First-principles data

When ordered Hg0.2Cd0.8S0.6Se0.4 (space group No. 160) is calculated with r2SCAN meta-GGA, the calculated E_gap is 0.57 eV.
We ran RPBE on ordered ZnS0.5Se0.5 (space group No. 156) (-0.75% biaxial strain in the (0001) plane) and found that its calculated E_gap is 1.42 eV.
We ran optB86b-vdW on ordered Hf0.5Ti0.5 (space group No. 8) and found that its calculated E_gap is 0.00 eV.
We ran HSE03 on a sheet of MoSeTe (remark: doubtful: the step to a band edge, which was taken from another method's bands, may not hold here) and found that its calculated E_gap is 0.27 eV.
We ran DFT (PBEsol) on GeO8Zr3 (space group No. 121) and found that its calculated E_gap is 4.06 eV.
We ran vdW-DF-cx on Pb2Ge2SSe7 (space group Cm) (on the lattice of Sn2Ge2SSe7) and found that its calculated E_gap is 0.00 eV.
When BiSb3Se3Te3 (space group No. 160) (+0.8% biaxial strain in the (001) plane) is calculated with HSE06 hybrid DFT (remark: doubtful: the step to a band edge, which was taken from another method's bands, may not hold here), the calculated E_gap is 0.25 eV.
We ran HSE06+D3(BJ) on ordered In0.5Ga0.5P0.5Sb0.5 (space group No. 156) (at 6 GPa) and found that its calculated E_gap is 0.98 eV.
When wurtzite Si0.5Ge0.5 is calculated with PW91, the calculated E_gap is 0.37 eV. Measurements on Si0.5Ge0.5 (alloy, amorphous) find an optical gap of 1.43 eV (film, hydrogenated a-Si,Ge:H, about 50 at.% Ge, magnetron sputtered, Tauc plot).
We ran DFT (PBE) on Mo2PdPt3 (space group No. 25) (+2% biaxial strain in the (001) plane, other dimensions held) and found that its calculated E_gap is 0.00 eV.
When Ta5NbV2C8 (space group P2/m) is calculated with DFT (PBE), the calculated E_gap is 0.00 eV.
When CuAu-ordered GaSb0.5As0.5 (+0.5% biaxial strain in the (001) plane) is calculated with HSE06 hybrid DFT, the calculated E_gap is 0.37 eV. As measured, unstrained GaSb0.5As0.5 (alloy, F-43m) has a band gap of 0.81 eV.
When h-boron nitride (space group No. 194) (+2% uniaxial strain along [1-100]) is calculated with vdW-DF-cx, the calculated E_gap is 3.08 eV. In experiments on unstrained BN (hexagonal, P63/mmc), the band gap is 6.4 eV (approximate).
When GaSiV6 (space group No. 200) (-4.5% biaxial strain in the (001) plane) is calculated with DFT-LDA, the calculated E_gap is 0.00 eV.
When a sheet of indium monoselenide is calculated with HSE06@PBE, the calculated E_gap is 2.01 eV.
When a sheet of S4SnZr (+1% uniaxial strain in its plane, at right angles to a shortest lattice vector) is calculated with HSE06 hybrid DFT, the calculated E_gap is 1.10 eV.
When ordered Zr0.5Ti0.5S2 (space group No. 164) (+3% biaxial strain in the (0001) plane, other dimensions held) is calculated with PBE+D3(BJ), the calculated E_gap is 0.19 eV.
We ran DFT (PBE) on a sheet of NbReS4 and found that its calculated E_gap is 1.23 eV.
When O5SbTa (space group No. 10) is calculated with HSE06@PBE, the calculated E_gap is 2.70 eV.
We ran DFT-LDA on ordered Mg0.75Zn0.25F2 (space group No. 47) and found that its calculated E_gap is 5.11 eV.
We ran rSCAN on CCrSiTi (space group No. 160) (-4.5% uniaxial strain along [0001], other dimensions held) and found that its calculated E_gap is 0.00 eV.
When Al3AsNP (space group No. 156) (+2% biaxial strain in the (0001) plane, other dimensions held) is calculated with PBEsol0, the calculated E_gap is 0.36 eV.
When chalcopyrite magnesium silicon nitride is calculated with r²SCAN+D3(BJ), the calculated E_gap is 4.07 eV. When MgSiN2 (Pna21) is measured, the band gap is 5.6 eV (X-ray emission and absorption).
We ran DFT (PBE) on ordered CuIn0.5Ga0.5O2 (space group No. 164) (+2.4% uniaxial strain along [1-100]) and found that its calculated E_gap is 0.47 eV.